Simulation summary

formula & symmetry & system & functional & density of states N(E) averaged over approximately E$_{F}$ ± 0.2 eV [states/eV per atom] \\
\hline
CaHfAg$_{2}$Sn$_{4}$ & #123 & uniaxial strain ∥ [110]: -1.5% & RPBE & 0.414 \\
Sr2SnNbO6 & P4/mmm & - & BLYP & 0.081 \\